ZrMoCo4Ga2 (P4/mmm) by r²SCAN => formation energy from the elements -0.3 eV atom⁻¹
double perovskite Tl2NiMnO6 by GGA-PBE => formation energy from the elements -0.9 eV atom⁻¹
TlBiS3 (Pnma, no. 62) by r2SCAN+rVV10 => formation energy from the elements -0.3 eV atom⁻¹
Zr2Te3Cl4 (Cm, no. 8) by r2SCAN+rVV10 => formation energy from the elements -1.4 eV atom⁻¹
PtI2 (C2/m) by r2SCAN+rVV10 => formation energy from the elements -0.1 eV atom⁻¹; vs experiment: PtI2 (phase not stated): formation enthalpy -16.7 kJ/mol (298 K)
GdFeC2 (Amm2) by r2SCAN+rVV10 => formation energy from the elements -0.3 eV atom⁻¹
Al2Si3O8F2 (Cm, no. 8) by r²SCAN => formation energy from the elements -3.2 eV atom⁻¹
CaCuH3 (Pm-3m) by r²SCAN => formation energy from the elements -0.4 eV atom⁻¹
rubidium hexafluorotungstate(V) (P42/mcm, no. 132) by GGA-PBE => formation energy from the elements -2.7 eV atom⁻¹; vs experiment: RbWF6 (phase not stated): formation enthalpy -2236 kJ/mol (single crystal)
lithium perrhenate (Fdd2, no. 43) by r2SCAN+U => formation energy from the elements -2.1 eV atom⁻¹; vs experiment: LiReO4 (phase not stated): formation enthalpy -1060.4 kJ/mol (298.15 K)
YAlGe (Cmcm, no. 63) by GGA-PBE => formation energy from the elements -0.7 eV atom⁻¹
TaNbAs (P-3m1, no. 164) by GGA-PBE => formation energy from the elements -0.2 eV atom⁻¹
CdThF6 (Pmma, no. 51) by r²SCAN => formation energy from the elements -3.7 eV atom⁻¹
EuPdTl2 (Cmcm) by r²SCAN => formation energy from the elements -0.5 eV atom⁻¹
Hf4Os7Sb6 (Im-3m) by GGA-PBE => formation energy from the elements 0.0 eV atom⁻¹
PtTcCl6 (C2/m, no. 12) by r2SCAN+rVV10 => formation energy from the elements -0.8 eV atom⁻¹